{"compound": "tetragonal strontium titanium oxide", "system": "Ag substituting for Ti, charge 0, spin 1/2, about C1 symmetry, nucleus: Ti with 6 O at 1.87 to 2.05 Å, 3.96 Å from the atom with the most spin, mean of 2 alike", "method": "DD-PBE0 on HSE06 geometries", "remark": "hardly checked against measurements for such a metal; this charge is never the stable one; some of the distortion may be the host's own", "isotropic part of the ⁴⁷Ti hyperfine tensor [MHz]": -11.5, "dipolar hyperfine constant T for ⁴⁷Ti (A∥ = a_iso + 2T) [MHz]": -2.52}